DFT results

Pt3RhCa2 (space group R-3m, no. 166), Ir dopant on a Pt site, substituted fraction x = 1/12 by PET-OMat-S (machine-learned potential) → substitutional energy 0.73 eV
Cu4Si2SeS5 (space group Cm, no. 8) by r2SCAN → volume per atom 18.0 Å^3/atom
TaLaBa2O6 (space group R-3, no. 148), Na dopant on a Ta site, substituted fraction x = 1/4 by r2SCAN → a-axis length 6.204 Å, c-axis lattice parameter 14.82 Å, average nearest-neighbor distance at the 6-coordinate dopant site 2.278 Å, per-atom volume change ΔV/V0 1.656 %
Ni5Pd5Co2 (space group C2/m, no. 12), neutral Ni vacancy (next to 4 Co, 2 Ni and 6 Pd), calculated in a cell of 36 atoms by r2SCAN → mean density of states in a window of roughly ±0.4 eV centred on EF 0.979 states/eV per atom, spin polarization P close to the Fermi level -72.75 %, total spin moment ms of the cell 27.89 μ_B, maximum atom-resolved spin moment 2.122 μ_B